Task: estimate the HSE06 result for the Cl(C)–B(C) complex in 4H-carborundum (P6₃mc) (4H polytype, charge +1, spin 1/2, on the hexagonal site of C and the quasi-cubic site of C, about Cs symmetry, nucleus: C with 4 Si at 1.88 Å, 4.36 Å from the atom with the most spin).
Answer: isotropic ¹³C hyperfine coupling constant 19.9 MHz, dipolar ¹³C hyperfine coupling constant T (A∥ = a_iso + 2T) 1.73 MHz, spin density integrated over the atom's Voronoi cell 0.018 electrons, local s-channel spin population (PAW-sphere projection) 0.003 electrons and atomic p spin population ρp (PAW sphere) 0.009 electrons

Task: estimate the r2SCAN on HSE06 geometries result for the Si(C)–Be(C) complex in C (carbon) (Fd3̄m) (charge -1, spin 1/2, about C3v symmetry, nucleus: C with 4 C at 1.53 to 1.56 Å, 3.77 Å from the atom with the most spin, mean of 3 alike) (remark: in a test radical the isotropic part was over 25% off the all-electron value).
Answer: isotropic ¹³C hyperfine coupling constant 20.8 MHz and dipolar ¹³C hyperfine coupling constant T (A∥ = a_iso + 2T) 3.05 MHz